Simulation summary

[MACE-MPA-0+D3(BJ) (machine-learned potential)] Hf2S3Se (space group Cm): lowest optical phonon frequency at Γ (imaginary shown as negative) = 54.35 1/cm